First-principles data

hexagonal Ag6ZnGa (space group P-6m2); DFT (r2SCAN) (remark: doubtful: two programs disagree under PBEsol); n at 193 nm: 1.023
cubic SrNbF6 (space group Fm-3m); DFT-PBEsol (remark: doubtful: two programs disagree under PBEsol); n at 193 nm: 2.075
In3Ga3PSb5 (space group Pmm2); MS-PBEl (remark: doubtful); n at 193 nm: 0.591
AuCu5P (space group P4/mmm); DFT-PBEsol (remark: doubtful: two programs disagree under PBEsol); n at 193 nm: 1.332
Ti2Cu3 (space group P4/nmm); MS-PBEl; n at 193 nm: 1.105; optical extinction coefficient at a wavelength of 193 nm: 2.430
Sr2Pt4Si3 (space group I-4m2), -3% biaxial strain in the (100) plane; r2SCAN-L; n at 193 nm: 1.482; optical extinction coefficient at a wavelength of 193 nm: 1.521
tetragonal AgCu (space group P4/mmm); DFT-PBEsol (remark: doubtful); n at 193 nm: 1.133
tetragonal PdIn2F5 (space group P4/mmm), (001) biaxial strain, ε = +1%; DFT-PBEsol; n at 193 nm: 1.262; optical extinction coefficient at a wavelength of 193 nm: 1.537
tetragonal YAlO2S (space group P4mm); DFT-PBEsol; n at 193 nm: 2.642; optical extinction coefficient at a wavelength of 193 nm: 1.238; static refractive index n(0) averaged over directions: 2.161; n_e − n_o: -0.014
cubic CaHfPb2O6 (space group F-43m); DFT-PBEsol; n at 193 nm: 2.013; optical extinction coefficient at a wavelength of 193 nm: 1.442; static refractive index n(0) averaged over directions: 2.408; n_e − n_o: 0.000
Pb2SnHf3O9 (space group Cmmm); DFT (r2SCAN) (remark: doubtful: two programs disagree under PBEsol); n at 193 nm: 2.407
Al4GaN4As (space group I-4m2), +3% uniaxial strain along [001], other dimensions held; DFT-PBEsol; n at 193 nm: 1.857; optical extinction coefficient at a wavelength of 193 nm: 1.970
monoclinic YLuH2O2S2 (space group Pm), (001) biaxial strain, ε = +2.4%; DFT (r2SCAN) (remark: doubtful); n at 193 nm: 2.215
tetragonal CaNiO2 (space group P4/mmm); DFT (r2SCAN); n at 193 nm: 1.455; optical extinction coefficient at a wavelength of 193 nm: 0.772
orthorhombic CrRuP (space group Pnma), 7.5 GPa; DFT-PBEsol; n at 193 nm: 1.991; optical extinction coefficient at a wavelength of 193 nm: 2.061
rock-salt mercury oxide, I4/mmm symmetry prior to optimization; DFT-PBEsol (remark: doubtful); n at 193 nm: 1.532 [expt.: HgO (yellow, Pnma): refractive index = 2.37]
orthorhombic PdSn; DFT-PBEsol (remark: doubtful); n at 193 nm: 1.207
tetragonal Ag5GaAs (space group P4/mmm); DFT (r2SCAN) (remark: doubtful: two programs disagree under PBEsol); n at 193 nm: 1.044; optical extinction coefficient at a wavelength of 193 nm: 1.646
tetragonal Sr2SH2 (space group I4/mmm); DFT-PBEsol; n at 193 nm: 1.572; optical extinction coefficient at a wavelength of 193 nm: 1.994; static refractive index n(0) averaged over directions: 2.204; n_e − n_o: 0.033
rhombohedral CsClF6 (space group R-3m); hybrid DFT (HSE06) (remark: doubtful: two programs disagree under PBEsol); n at 193 nm: 1.449; optical extinction coefficient at a wavelength of 193 nm: 0.000
tetragonal Pt5GaAs (space group P4/mmm); DFT-PBEsol (remark: doubtful: two programs disagree under PBEsol); n at 193 nm: 1.903
In3Ga5P5As3 (space group Pmm2); hybrid DFT (HSE06) (remark: doubtful); n at 193 nm: 1.774
rhombohedral ordered RbAu3Sn0.5Ge0.5 (space group R3m); DFT (r2SCAN) (remark: doubtful: two programs disagree under PBEsol); n at 193 nm: 1.175
monoclinic Cs2PbZn2S4 (space group C2/m); DFT-PBEsol; n at 193 nm: 1.994; optical extinction coefficient at a wavelength of 193 nm: 1.504; static refractive index n(0) averaged over directions: 2.414
tetragonal ordered Ta2Se0.25S0.75 (space group I4mm), 12 GPa; rev-vdW-DF2 (remark: doubtful); n at 193 nm: 1.972
monoclinic Pd4Ag5 (space group C2/m); DFT (r2SCAN) (remark: doubtful: two programs disagree under PBEsol); n at 193 nm: 0.974
tetragonal ScPt2Au (space group P4/mmm); DFT (r2SCAN) (remark: doubtful: two programs disagree under PBEsol); n at 193 nm: 1.117
rhombohedral HfPd4Al3 (space group R-3m); DFT (r2SCAN) (remark: doubtful: two programs disagree under PBEsol); n at 193 nm: 1.782